When C on O's site next to La on Hf's site in HfO2 in Pca21 (charge 0, spin 1/2, on the O site with 4 Hf at a mean 2.18 Å, about C1 symmetry, nucleus: Hf with 6 O at 2.05 to 2.17 Å and 1 C at 2.57 Å, 2.57 Å from the atom with the most spin) is calculated with PBEsol on HSE06 geometries (remark: the electron may be partly the host's own; the isotropic part lacks core polarization), the ¹⁷⁷Hf isotropic hyperfine parameter a_iso is 49.0 MHz and the dipolar ¹⁷⁷Hf hyperfine coupling constant T (A∥ = a_iso + 2T) is 7.53 MHz.

We ran HSE06 ΔSCF on r2SCAN+rVV10 geometries on a surface O atom (bonded to Si, and to Ti of the adsorbate; 0.2 Å below the adsorbate-free surface's top heavy atom) beside the adsorbed product of the step O-Ti(C5Me5)(OMe)2* + O3 → O-Ti(OMe)2(C5Me5O3)* (earlier: Ti(C5Me5)(OMe)3 binds at O-H and loses OMe as MeOH) on α-cristobalite SiO2(101) with 4.9 single silanols per nm² (coverage 0.61 per nm²) (remark: its lab check passed, but had no case like this; the product may have lower forms) and found that its O 1s core-level binding energy (CLBE, from the surface's pre-adsorption vacuum level, aligned to one measured peak) is 536.87 eV and its binding energy offset of the oxygen 1s photoemission peak from the substrate's own peak is -1.08 eV.

We ran rev-vdW-DF2 on solid Hf(C9H19O4Si2)2(OSiMe3)2 (C9H19O4Si2 has SMILES C[Si](C)(C)OC(=O)C=C([O-])O[Si](C)(C)C) (molecular crystal, space group C2/c, 2 formula units per primitive cell, hypothetical packing copied from the Zr analogue) and found that its dens. is 1.396 g/cm^3, its cell edge length parallel to the unique axis is 11.075 Å and its lowest zone-center optical phonon frequency is 19 1/cm.

We ran PBEsol on r2SCAN geometries on Au migration by the vacancy mechanism in TaN in P-62m (on Ta's site, paired with a vacancy of Ta) (remark: not checked against measurements; may not be converged with the cell's size) and found that its vacancy–solute binding energy, positive for attraction is 0.37 eV.

When a complex of the O interstitial and an Al monovacancy in Al4Ca in I4/mmm, tetragonal (vacancy on the 4e Al site, in a hole beside the vacant site) is calculated with RPBE + defect scattering theory (remark: not checked against measurements; less reliable, as a host atom has left its site), the orientationally averaged specific residual resistivity (dilute limit) is 38.3 μΩ cm per at.%.

We ran hybrid DFT (HSE06) on Na replacing Al in aluminum nitride (charge +2, spin 1, about C3v symmetry, nucleus: Al with 4 N at 1.89 Å, 6.08 Å from the atom with the most spin) (remark: the ground state is unsure; may be spin-contaminated; the isotropic part lacks core polarization) and found that its principal ²⁷Al hyperfine coupling of smallest magnitude is -4.77 MHz, its principal ²⁷Al hyperfine coupling of second-largest magnitude is -4.77 MHz and its ²⁷Al principal hyperfine constant A_ii (largest in magnitude) is -5.15 MHz.

We ran DFT (r2SCAN) on an H atom (neighbours Zn at 1.67 Å (which has 3 O), Zn at 1.68 Å (3 O); nearest O at 2.52 and 2.65 Å) at an O vacancy holding one H (charge 0; as H on metal; the missing O was bonded to 1 Ga and 3 Zn; nearest metals Zn at 1.7 Å, Zn at 2.0 Å, Ga at 2.2 Å, Zn at 2.7 Å and Zn at 3.0 Å) in amorphous Ga-Zn oxide (Ga:Zn = 1:1) (remark: not checked against measurements; a learned potential made the glass; it may ionize in a larger cell; this form is never the stable one in HSE06) and found that its isotropic hyperfine constant A_iso of ¹H is 29.6 MHz, its ¹H hyperfine interaction along the principal axis of weakest coupling is 28.2 MHz, its ¹H A-tensor principal value (middle by absolute value) is 28.4 MHz and its largest-magnitude principal value of the ¹H hyperfine tensor is 32.2 MHz.

When a complex of Al replacing Sn and Sb replacing Sn in rutile tin dioxide in P4_2/mnm, tetragonal (charge +1, spin 1/2, about C1 symmetry, nucleus: Sb with 6 O at 1.99 to 2.02 Å, part of the defect, 4.14 Å from the atom with the most spin) is calculated with DD-PBE0 on HSE06 geometries (remark: the isotropic part lacks core polarization), the isotropic ¹²¹Sb hyperfine coupling constant is -4.95 MHz and the anisotropic HFCC A_dip(¹²¹Sb) (with A∥ = A_iso + 2A_dip) is 0.25 MHz.

We ran RPBE ΔSCF on r2SCAN+rVV10 geometries on a C atom (in C3H9AlN; bonded to 3 H and N; one of 3 alike) of reacted AlH3(NMe3) (split into C3H11AlN (on Ir and O) and H (on Ir)) on Ir(111) surface with a 1/4 ML (2×2) oxygen overlayer in fcc hollow sites (coverage 0.98 per nm²) (remark: its lab check passed, but had no case like this; other products may be lower; the hole is probably overscreened in this small cell) and found that its C 1s core-level binding energy relative to E_F (calibrated against one experimental peak) is 286.98 eV.

When Nb/Mo(110), single adatom at a close-packed step is calculated with RPBE (remark: the same calculation in r2SCAN+rVV10 missed its lab check on metal adatoms), the atomic adsorption energy at the ascending step edge, relative to the free atom (negative if bound) is -6.372 eV.

When an In atom (in C2H6In; bonded to 2 C, and to 2 O of the surface) of the adsorbed product of the step O-H* + InMe3 → O-InMe2* + CH4 on hydroxylated monoclinic ZrO2(-111) slab carrying 2.3 terminal OH groups, 2.3 bridging OH groups and 2.3 H2O molecules per square nanometer of surface (coverage 0.75 per nm²) is calculated with PBEsol ΔSCF on r2SCAN+rVV10 geometries (remark: not checked against measurements; the product may have lower forms), the In 3d5/2 core-level shift vs. In bonded to 3 C in gas-phase TMIn is -1.14 eV.

When an antiparallel bilayer of MgBr2 on SnSe2 midway between AbC AcB and AbC BaC stacking (sites lettered from the bottom, anions in capitals, strained to a common lattice) is calculated with rev-vdW-DF2 (remark: not checked against measurements; sensitive to the choice of valence shells), the E − E(AbC AcB) is 12.96 meV per unit cell and the distance from the top atomic plane of the lower layer to the bottom atomic plane of the upper layer is 3.332 Å.